Calculated properties

## orthorhombic manganese monophosphide (Pnma, no. 62)
DFT (PBE) results
magnetization M: 0.7 μB per atom
expt.: saturation moment per atom 0.65 μB (single crystal, 0 K)

## Tl2AgBSe4 (P-1)
r2SCAN+rVV10 results
magnetization M: 0.0 μB per atom

## orthorhombic GeH3Br (Cmc21, no. 36)
rev-vdW-DF2 results
magnetization M: 0.0 μB per atom

## monoclinic LiCrO(SO4) (C2/c, no. 15)
r2SCAN+U results
magnetization M: 0.0 μB per atom

## cubic PbFe3Ti4O12 (Im-3, no. 204)
r2SCAN+U results
magnetization M: 0.0 μB per atom

## tetragonal PbBiO2F (P4/nmm, no. 129)
DFT (r2SCAN) results
magnetization M: 0.0 μB per atom

## rhombohedral magnesium fluosilicate (R-3, no. 148)
r2SCAN0 results
magnetization M: 0.0 μB per atom

## trigonal Co4Pt (P-3m1, no. 164)
DFT (r2SCAN) results
magnetization M: 1.5 μB per atom